{"formula": "LaRh₂ZnIn₂", "sg": "Cccm", "xc": "r2SCAN", "remark": "doubtful", "average DOS within approximately ±0.4 eV of the Fermi level [states/eV per atom]": 0.619}
{"formula": "Ga₂AlPAs₂", "sg": "I4̄m2", "xc": "r2SCAN", "mean atomic volume [Å^3/atom]": 21.9}